{"compound": "decomposition of adsorbed COH to adsorbed OH and adsorbed atomic carbon on the Ru(101̄5) surface", "method": "rev-vdW-DF2", "remark": "this method missed its lab check", "activation barrier relative to the adsorbed reactant [eV]": 0.37}
{"compound": "F-terminated β-Ga₂O₃(010) (11.6 F/nm²)", "system": "top Ga atom (originally bonded to 3 F and 2 O) carrying 2 HCOO (the surface has 2 F fewer), 1.37 nm² supercell", "method": "r²SCAN+rVV10", "remark": "the surface is metastable, as it has a lower form", "Bader atomic charge of Ga [e]": 2.11, "Q_Bader(ligands, total) [e]": -1.25, "displacement of the Ga atom away from the surface [Å]": 0.17, "shortest Ga–surface bond length [Å]": 1.87, "remaining surface coordination of the Ga atom, ligands excluded": 4}
{"compound": "Cu2O(100) with 5.6 bridging OH per nm² (a model of copper's native oxide), carrying the product of O-H* + RuO4 → O-RuO3(OH)*", "system": "H2 adsorbed, surface cell area 1.43 nm²", "method": "transition-state theory on optB88-vdW//r²SCAN+rVV10", "remark": "not checked against measurements; the precursor's own reaction is doubtful", "Arrhenius activation energy of molecular desorption at 250 °C [eV]": 0.01, "log10 of the rate coefficient for molecular desorption in s⁻¹ at 150 °C": 12.8, "log10 of the rate coefficient for molecular desorption in s⁻¹ at 250 °C": 12.9, "log10 of the rate coefficient for molecular desorption in s⁻¹ at 350 °C": 12.9, "log10 of the rate coefficient for molecular desorption in s⁻¹ at 450 °C": 12.9}
{"compound": "amorphous multicomponent oxide with In, Ga and Zn cations in a mole ratio of 2:1:2", "system": "In atom (bonded to 6 O; 3.47 Å from the defect) at an O vacancy (charge +2; the missing O was bonded to 1 In and 2 Ga; nearest metals Ga at 2.6 Å, In at 2.7 Å, Ga at 2.8 Å, Zn at 3.3 Å and Ga at 3.3 Å)", "method": "HSE06 on r²SCAN geometries", "remark": "such values missed their lab check, which had only other elements; a learned potential made the glass", "¹¹⁵In NMR quadrupolar coupling parameter C_Q [MHz]": -156}
{"compound": "pristine NiSi(010) in the Pnma setting with b as the smallest lattice parameter", "system": "C atom (bonded to 3 F and C; one of 2 alike) of intact adsorbed hexafluoroacetylacetone (enol), coverage 0.89 × 10¹⁴ cm⁻²", "method": "r²SCAN+rVV10", "remark": "the thin slab distorts; the surface is metastable, as it has a lower form", "minimum C–F bond length [Å]": 1.34, "longest C-F bond distance [Å]": 1.35, "C-C bond distance [Å]": 1.51, "height above the topmost non-hydrogen atom of the adsorbate-free surface [Å]": 3.0}
{"compound": "amorphous multicomponent oxide with In, Ga and Zn cations in a mole ratio of 2:1:1", "system": "In atom (bonded to 5 O; 3.72 Å from the defect) at an O vacancy holding one H (charge -1; as H on metal; the missing O was bonded to 2 Ga and 1 Zn; nearest metals Ga at 1.7 Å, Ga at 1.9 Å, Zn at 2.4 Å, Ga at 2.6 Å and Ga at 3.7 Å)", "method": "LAK on r²SCAN geometries", "remark": "such values missed their lab check, which had only other elements; a learned potential made the glass; the structure isn't a minimum in HSE06; metals trap two of the electrons, and in HSE06 such forms are almost never as stable as charge +1; the sign means little, as η is near 1", "¹¹⁵In NMR quadrupolar coupling parameter C_Q [MHz]": 185}
{"compound": "In,Ta-codoped polar orthorhombic HfO₂ (Pca2₁) with 6.25% In and 6.25% Ta on the cation sites", "system": "fully relaxed, single Hf₂₈In₂Ta₂O₆₄ SQS", "method": "HSE06", "mean static dielectric constant at fixed strain": 21.3, "static dielectric tensor component ε_11 at fixed strain, with 1 along the long axis a": 18.7, "clamped static relative permittivity along b": 23.3, "static dielectric tensor component ε_33 at fixed strain, with 3 along the polar axis c": 22.0}
{"compound": "gas-phase reaction tmeda → 2 CH3N(CH2)CH3", "system": "tmeda: tetramethylethylenediamine", "method": "r²SCAN-D4//PBE0-D3(BJ)", "remark": "not checked against measurements", "reaction enthalpy at 298 K [kJ mol⁻¹]": 263.3}
{"compound": "the reaction SiBr2N(CH3)2* → SiBrN(CH3)2* + Br* on Si-terminated tetragonal MoSi2(112)", "method": "r²SCAN+rVV10//rev-vdW-DF2", "remark": "not checked against measurements", "reaction energy relative to isolated adsorbed species, without coadsorbate interactions [eV]": -0.22}
{"compound": "IGZO", "space_group": "P2/m", "system": "interstitial N, ordered-cation model, N↑ − N↓ equivalent to 2 μB at q = +1 and 1 μB at q = 0, q = +1 not in its lowest-energy configuration but a metastable one", "method": "r2SCAN", "remark": "one charge is never the lowest (negative U); this method missed its lab check", "ε(+1/0) − E_v [eV]": 0.94, "E_c − ε(+1/0) [eV]": 0.85}
{"compound": "aqueous-phase [TeO(HO₂)(OH)₄]−", "system": "octahedral, singlet, ligand bound by 1 O, protonated at O; ligand, in any protonation state: peroxide", "method": "ωB97M-V/SMD//B3LYP-D4 with no outer waters", "ligand O–Te Wiberg bond order": 0.47, "Wiberg index of the tellurium–oxo bond": 0.94, "minimum tellurium–hydroxide Wiberg bond index": 0.55, "greatest Wiberg bond index from Te to a hydroxido ligand": 0.57}
{"compound": "gaseous SnHBr2", "system": "name: dibromohydridotin", "method": "ωB97M-V without VV10//ωB97X-D3(BJ)", "remark": "not checked against measurements", "mean static electronic polarizability volume α′ [Å3]": 13.1}
{"compound": "Mo(C₆H₆)₂ on O-capped TiN(111), one full O layer on the next layer's N sites", "system": "adsorbed as the whole molecule, 1.08 per square nanometre", "method": "r²SCAN+rVV10", "remark": "an idealized termination", "shortest nonbonded H···Ti distance between adsorbate H and surface Ti [Å]": 3.04}
{"compound": "methylated amorphous SiO2 (a model of SiOCH), with 2.8 Si-CH3 and 1.4 OH per nm²", "system": "H2 adsorbed on a full inhibitor layer of butylphosphonic acid (bound by BuPO3H2 + OH* → PC4H10O3* + H2O; 0.7 per nm²), 1.45 nm² cell", "method": "r²SCAN+rVV10", "remark": "one patch of a glass that a learned potential made; the slab may have a lower form", "minimum H(molecule)–O(surface) distance [Å]": 2.46, "Bader charge of the adsorbate [e]": 0.00}
{"compound": "reaction CpH* → (Cp)* + H* on Sc/Si-terminated ScSi(010) (axes c < a < b)", "method": "r²SCAN+rVV10//rev-vdW-DF2", "remark": "the same calculation in rev-vdW-DF2 missed its lab check", "activation barrier relative to the adsorbed reactant [eV]": 0.25, "saddle-point energy with respect to the gaseous reactant [eV]": -1.24}
{"compound": "1T-PtS₂ monolayer, free-standing, with adjacent upper-face and lower-face S vacancies at minimum separation and one Ti atom", "method": "HSE06+rVV10 on r²SCAN+rVV10 geometries", "remark": "not checked against measurements; may not be converged; the empty opening is metastable; a trap on the path costs more to leave", "penetration barrier through the sheet from the landing site [eV]": 0.39}
{"compound": "AlHI₂/Al₃Ta(110) (Al-terminated)", "method": "detailed balance with unit sticking on r²SCAN+rVV10//rev-vdW-DF2", "remark": "the same calculation in rev-vdW-DF2 missed its lab check on binding energies", "log10(k_des/s⁻¹) at 200 °C": -10.7, "log10(k_des/s⁻¹) at 300 °C": -5.8, "log10(k_des/s⁻¹) at 400 °C": -2.4}
{"compound": "appearance of F⁺ from gaseous SnFI under electron impact (co-products: SnI + 2 e⁻)", "method": "B2GP-PLYP-D3(BJ)//ωB97X-D3(BJ)", "remark": "not checked against measurements", "thermodynamic threshold (T = 0 K) [eV]": 22.30}
{"compound": "formation of the MoCl(CO)₃⁺/Cl⁻ ion pair in electron collisions with free MoCl₂(CO)₃ molecules", "method": "ωB97M-V//ωB97X-D3(BJ)", "remark": "not checked against measurements; far from the other functionals; a ground state's spin is unsure", "thermodynamic threshold (T = 0 K) [eV]": 7.63}
{"compound": "lateral Te divacancy within one Te sublayer of unsupported monolayer 2H-WTe₂", "method": "HSE06", "remark": "such values missed their lab check", "ε(+1/0) − E_v [eV]": 0.11, "E_c − ε(+1/0) [eV]": 1.42, "defect level ε(+1/0) with respect to the vacuum level [eV]": -4.89, "ε(0/−1) − E_v [eV]": 0.87, "E_c − ε(0/−1) [eV]": 0.66, "defect level ε(0/-1) with respect to the vacuum level [eV]": -4.13}
{"compound": "V-doped 2H-MoSe₂ (P63/mmc) with 3.12% of Mo sites substituted (5.0×10²⁰ cm⁻³)", "system": "non-SOC calculation, bulk layered phase, ordered array of charge-neutral dopants, undoped lattice constants from r2SCAN+rVV10", "method": "LAK on r²SCAN+rVV10 geometries", "remark": "not checked against measurements", "ΔE_V on doping (host-core aligned) [eV]": 0.070, "unfolded spectral weight of the valence band maximum [%]": 95, "fraction of the valence band edge state on vanadium [%]": 5.6, "CBM energy of the doped crystal relative to the pristine CBM, after alignment at the host cores [eV]": 0.030, "spectral weight retained by the conduction band edge [%]": 99, "V share of the CB edge [%]": 1.8}
{"compound": "H_N at the 180° (101̄0) domain wall in wurtzite AlN", "system": "IDB*-type inversion domain wall (zigzag), defect in the +2 charge state, areal defect density 1/93 Å⁻², flat-wall migration", "method": "PBEsol on r²SCAN+rVV10 geometries", "remark": "not checked against measurements", "barrier to domain-wall motion in the defect-free reference, same wall area [eV]": 2.868}
{"compound": "baddeleyite-type hafnium oxide", "system": "pair made of an O monovacancy and a Nb-for-Hf substitution, 3-fold Hf-coordinated O site, mean distance 2.08 Å, total magnetic moment 1 μB for q = +2 and 0 μB for q = +1", "method": "HISS", "remark": "a lower electronic state was found; the host also self-traps holes; such barriers missed their lab check, and real ones can be far lower", "classical thermal barrier for hole capture from the 1D configuration-coordinate model, starting charge state +1 [eV]": 2.41, "non-radiative hole-capture barrier by Marcus theory, starting from charge state +1 [eV]": 1.88}
{"compound": "otherwise H-passivated Si(001) 2×1 strained −3.0% in plane", "system": "reaction Cl* + H* → HCl(g) (recombinative desorption) at the two atoms of one dimer (Si-Cl and Si-H), 2.22 nm² supercell", "method": "ωB97M-V//r²SCAN+rVV10", "remark": "r2SCAN+rVV10 missed its lab check on barriers; the saddle may be that of another motion", "activation energy [eV]": 2.80, "reverse barrier from the adsorbed products [eV]": 0.01, "E_a,overall incl. desorption (largest energy increase from any state to a later one) [eV]": 3.14}